## CaNi2Sn [Pmma]
r²SCAN results
density: 6.30 g cm⁻³
energy relative to competing phases: 44 meV per atom
cohesion energy: 3.98 eV/atom
electronic DOS g(EF): 0.77 per eV per atom

## TiNb2C3 [C2/m]
GGA-PBEsol results
density: 7.00 g cm⁻³
energy relative to competing phases: -1 meV per atom
electronic DOS g(EF): 0.32 per eV per atom